## an In dangling bond (backed by two As and two O) with added H near the interface of Al2O3 on In-terminated InAs(001), 1.0 Å into the InAs from interface 1, the upper cation-terminated (001) face of InAs against Al2O3
HISS results
remark: one site in one model; shallow levels aren't counted; a lower structure may be missing; a form with H as a separate proton is probably lower
stable charge across the gap of InAs: 0.00 e